| crystal | system | method | remark | energy change on adsorption of the intact molecule (negative if bound) [eV] |
|---|---|---|---|---|
| amorphous HfO$_2$ surface with an OH density of 6.7 nm⁻² | tetrakis(dimethylamido)hafnium adsorbed on a full inhibitor layer of p-toluidine (bound by toluidine + OH* → C7H8N* + H2O; 4.2 per nm²), surface cell area 1.19 nm² | optB88-vdW//r2SCAN+rVV10 | not checked against measurements; one patch of a glass that a learned potential made | -0.92 |
| pristine Ru(0001) | bis(cyclopentadienyl)cobalt adsorbed on a full inhibitor layer of aniline (bound by aniline → C6H6N* + ½ H2; 1.9 per nm²), less one molecule per cell,, surface cell area 1.57 nm² | optB88-vdW//r2SCAN+rVV10 | not checked against measurements | -1.25 |